Simulation summary

Formula  Space group  Method  Remark  Excess enthalpy over a mechanical mixture of R-3m MgHgS<sub>2</sub> and R-3m MgCdS<sub>2</sub> [meV per atom]
Mg3Cd2HgS6  C2/m  DFT (PBEsol)  doubtful: the cell and its end members may not have kept one structure  -1.488